With PBEsol on HSE06 geometries, we obtain for interstitial H in monoclinic ZrO2 (P21/c) (charge 0, spin 1/2, about C1 symmetry, nucleus: Zr with 7 O at 2.05 to 2.30 Å, 5.71 Å from the atom with the most spin) (remark: hardly checked against measurements for such a metal; this charge is never the stable one; the orbital term is left out, and may be large; the isotropic part lacks core polarization) an axial ⁹¹Zr hyperfine coupling b (A∥ = a + 2b) of 0.57 MHz.